Calculated properties

ordered Sr0.5Ca0.5MgZnGe2 in C222, uniaxial strain ε = -2% along [001]
functional: r²SCAN
largest Ca–ligand distance in the first coordination shell: 3.529 Å
mean transverse strain ε_trans: 0.627 %